Computed values

PBE run on β-trisilicon tetranitride, P63 starting geometry finished: energy difference ΔE with respect to the P63/m phase = 0.01 meV atom⁻¹